DFT results

Within r2SCAN+rVV10, PdGeS3 (space group C2/m) (at 600 K) is found to have a κ$_L$ along a in a single 100 nm grain of 0.55 W/m-K, a κ$_L$ along b in a single 100 nm grain of 14 W/m-K and a single-grain lattice thermal conductivity κ$_l$ (c axis, 100 nm grain) of 0.73 W/m-K.